Calculated properties

Compound & Symmetry & Functional & Result \\
\hline
OsSeS & Pca2$_{1}$ & the study of doping limits (r2SCAN, against HSE06's band edges) & p-type Fermi level limit above E$_{v}$ -0.38 eV; n-type doping limit below the CBM -1.58 eV \\
CdZnS2 & I-42d & the study of doping limits (r2SCAN+rVV10, against HSE06's band edges) & p-type Fermi level limit above E$_{v}$ -0.18 eV; n-type doping limit below the CBM -0.35 eV; max(n-type doping limit below CBM, p-type doping limit above VBM) -0.18 eV \\
Zn$_{4}$PtO$_{6}$ & Immm & the study of doping limits (r2SCAN, against HSE06's band edges) & p-type Fermi level limit above E$_{v}$ 1.28 eV; n-type doping limit below the CBM 1.47 eV; doping limit (lesser of n-type and p-type) 1.28 eV \\
BaLu$_{2}$Te$_{4}$ & Pnma & the study of doping limits (r2SCAN+rVV10, against HSE06's band edges) & p-type Fermi level limit above E$_{v}$ -0.67 eV; n-type doping limit below the CBM -0.96 eV \\
Al$_{5}$Si$_{18}$C$_{20}$PN$_{4}$ & Pm & the study of doping limits (r2SCAN, against HSE06's band edges) & p-type Fermi level limit above E$_{v}$ 0.92 eV; n-type doping limit below the CBM 1.05 eV; doping limit (lesser of n-type and p-type) 0.92 eV \\
Sr$_{3}$Be$_{2}$O$_{3}$Te$_{2}$ & R32 & the study of doping limits (r2SCAN, against HSE06's band edges) & p-type Fermi level limit above E$_{v}$ -0.14 eV; n-type doping limit below the CBM -0.67 eV \\
CuMg$_{2}$ScO$_{4}$ & P$\bar{3}$m1 & the study of doping limits (r2SCAN, against HSE06's band edges) & p-type Fermi level limit above E$_{v}$ 0.08 eV; n-type doping limit below the CBM 2.13 eV \\
strontium zinc oxysulfide & P6$_{3}$mc & the study of doping limits (r2SCAN+rVV10, against HSE06's band edges) & p-type Fermi level limit above E$_{v}$ 0.93 eV; n-type doping limit below the CBM 0.14 eV \\
BeZnP4 & Pbca & the study of doping limits (r2SCAN, against HSE06's band edges) & p-type Fermi level limit above E$_{v}$ -0.51 eV; n-type doping limit below the CBM -0.57 eV \\
CaAg2TiO4 & C2/c & the study of doping limits (r2SCAN, against HSE06's band edges) & p-type Fermi level limit above E$_{v}$ 0.29 eV; n-type doping limit below the CBM 1.40 eV \\
Ba$_{2}$BiTaO$_{6}$ & R$\bar{3}$ & the study of doping limits (r2SCAN, against HSE06's band edges) & p-type Fermi level limit above E$_{v}$ 0.54 eV \\
BaBeTe$_{2}$ & I$\bar{4}$2d & the study of doping limits (r2SCAN+rVV10, against HSE06's band edges) & p-type Fermi level limit above E$_{v}$ -0.98 eV; n-type doping limit below the CBM 1.05 eV; max(n-type doping limit below CBM, p-type doping limit above VBM) 1.05 eV \\
B$_{4}$As$_{3}$P & Pmn2$_{1}$ & the study of doping limits (r2SCAN, against HSE06's band edges) & p-type Fermi level limit above E$_{v}$ -1.22 eV; n-type doping limit below the CBM -0.13 eV \\
B$_{2}$SeS & P2$_{1}$/m & the study of doping limits (r2SCAN+rVV10, against HSE06's band edges) & p-type Fermi level limit above E$_{v}$ -1.75 eV; n-type doping limit below the CBM 0.29 eV \\
YZnAsO & P4/nmm & the study of doping limits (r2SCAN, against HSE06's band edges) & p-type Fermi level limit above E$_{v}$ -0.56 eV; n-type doping limit below the CBM 0.88 eV \\
AgAuScInO4 & R3m & the study of doping limits (r2SCAN+rVV10, against HSE06's band edges) & p-type Fermi level limit above E$_{v}$ -0.78 eV; n-type doping limit below the CBM 0.22 eV \\
Zn$_{3}$BeO$_{4}$ & Pmn2$_{1}$ & the study of doping limits (r2SCAN, against HSE06's band edges) & p-type Fermi level limit above E$_{v}$ 0.28 eV; n-type doping limit below the CBM -0.89 eV \\
Pr$_{2}$GaIrO$_{6}$ & P2$_{1}$/c & the study of doping limits (r2SCAN, against HSE06's band edges) & p-type Fermi level limit above E$_{v}$ -1.56 eV; n-type doping limit below the CBM 2.05 eV \\
InAsS & P3m1 & the study of doping limits (r2SCAN+rVV10, against HSE06's band edges) & p-type Fermi level limit above E$_{v}$ -0.93 eV \\
Si$_{4}$O$_{8}$Se & P1 & the study of doping limits (r2SCAN, against HSE06's band edges) & p-type Fermi level limit above E$_{v}$ -0.25 eV \\
HfSn2O6 & Pmma & the study of doping limits (r2SCAN, against HSE06's band edges) & p-type Fermi level limit above E$_{v}$ 0.75 eV \\
CsLaCdTe$_{3}$ & Cmcm & the study of doping limits (r2SCAN+rVV10, against HSE06's band edges) & p-type Fermi level limit above E$_{v}$ 0.15 eV; n-type doping limit below the CBM 0.30 eV; doping limit (lesser of n-type and p-type) 0.15 eV \\
Ba$_{6}$SrO$_{7}$ & R$\bar{3}$ & the study of doping limits (r2SCAN, against HSE06's band edges) & p-type Fermi level limit above E$_{v}$ 0.38 eV; n-type doping limit below the CBM -0.62 eV \\
sulvanite-type copper vanadium selenide & - & the study of doping limits (r2SCAN, against HSE06's band edges) & p-type Fermi level limit above E$_{v}$ -0.66 eV; n-type doping limit below the CBM 0.07 eV \\
ZnZr$_{2}$N$_{2}$Se$_{2}$ & R3m & the study of doping limits (r2SCAN, against HSE06's band edges) & p-type Fermi level limit above E$_{v}$ -0.28 eV; n-type doping limit below the CBM 0.09 eV \\
In$_{7}$AlAs$_{8}$ & P2$_{1}$3 & the study of doping limits (r2SCAN+rVV10, against HSE06's band edges) & p-type Fermi level limit above E$_{v}$ -0.43 eV; n-type doping limit below the CBM -0.98 eV \\
Cu15Sc7Ir8O30 & C2/m & the study of doping limits (r2SCAN, against HSE06's band edges) & p-type Fermi level limit above E$_{v}$ -0.87 eV; n-type doping limit below the CBM 2.57 eV \\
MgCd$_{2}$Se$_{3}$ & Cmc2$_{1}$ & the study of doping limits (r2SCAN+rVV10, against HSE06's band edges) & p-type Fermi level limit above E$_{v}$ 0.00 eV; n-type doping limit below the CBM -0.52 eV; max(n-type doping limit below CBM, p-type doping limit above VBM) 0.00 eV \\
strontium nitride fluoride & R$\bar{3}$m & the study of doping limits (r2SCAN, against HSE06's band edges) & p-type Fermi level limit above E$_{v}$ 0.97 eV; n-type doping limit below the CBM 0.52 eV; doping limit (lesser of n-type and p-type) 0.52 eV \\
Be4WN4 & P3m1 & the study of doping limits (r2SCAN, against HSE06's band edges) & p-type Fermi level limit above E$_{v}$ -0.27 eV \\
La$_{2}$ZnO$_{4}$ & I4/mmm & the study of doping limits (r2SCAN, against HSE06's band edges) & p-type Fermi level limit above E$_{v}$ 0.36 eV; n-type doping limit below the CBM 0.20 eV \\
In$_{2}$GaAlO$_{6}$ & P$\bar{1}$ & the study of doping limits (r2SCAN, against HSE06's band edges) & p-type Fermi level limit above E$_{v}$ 1.05 eV; n-type doping limit below the CBM -1.29 eV \\